SiHOC(CH3)(CHC(CH3)(O))* → SiOC(CH3)(CHC(CH3)(O))* + H* on Ru(0001) by rev-vdW-DF2 (remark: this method missed its lab check) => activation barrier from the adsorbed reactant 0.19 eV
splitting of surface-bound BN into adsorbed boron and nitrogen atoms on Mo(110) by rev-vdW-DF2 (remark: this method missed its lab check) => activation barrier from the adsorbed reactant 1.37 eV